Cu₄BiAs₂PS₄ (Pm) was studied in DFT-PBEsol, where its mean separation ⟨d⟩ between arsenic and its 2 closest neighbors equals 2.356 Å and its mean separation ⟨d⟩ between phosphorus and its 2 closest neighbors equals 2.180 Å.

Within DFT-PBE, Be₃La₂As₃P (Amm2) is found to have a mean separation ⟨d⟩ between arsenic and its 2 closest neighbors of 2.226 Å.